formula & space group & case & functional & remark & result \\
\hline
Bi4V2O11 & P-1 & neutral O vacancy (site 4 of 6), 34-atom cell & BEEF-vdW & - & calculated widest gap in the density of states around EF 1.687 eV; calculated gap between the highest occupied and lowest unoccupied levels 1.687 eV \\
BaPd2Al3 & Cmcm, no. 63 & point defect Au_Pd, 1 out of 8 & optB88-vdW & - & average DOS within approximately ±0.4 eV of the Fermi level 0.434 states/eV per atom \\
Mg2CuAs2O8(001) surface & P-1, no. 2 & 18.6 Å thin film & r2SCAN+D3(BJ)-ATM & - & net magnetic moment μ 0.08 μB per atom \\
Ba2CaIn2Sb4 & C2/m & neutral Ba-on-Ca antisite, 36-atom cell & DFT (LDA) & - & average DOS within approximately ±0.4 eV of the Fermi level 0.243 states/eV per atom \\
ordered Cd0.25Zn0.75S0.5Te0.5 & Pm, no. 6 & point defect Zn_S^{0} (next to 1 Cd and 3 Zn), relative to the pure elements, supercell of 32 atoms & BLYP & doubtful: it includes the strain energy of another functional's geometry & energy of formation 3.48 eV \\
Na2CdSiSeS3 & Cm, no. 8 & - & r2SCAN+D3(BJ) & doubtful: it includes the strain energy of another functional's geometry & E_form -1.08 eV/atom \\
LaY2RhPd2Sn3(010) surface & Amm2, no. 38 & 12.9 Å thin film & DFT (r2SCAN) & - & average DOS within approximately ±0.2 eV of the Fermi level 0.458 states/eV per atom \\
ordered Zr0.75Ti0.25CoGe & Pm, no. 6 & - & PET-OMat-S (machine-learned potential) & - & transverse sound velocity vt of the polycrystalline aggregate 3.140 km s⁻¹; Debye temperature ΘD from the average sound velocity 421.0 K \\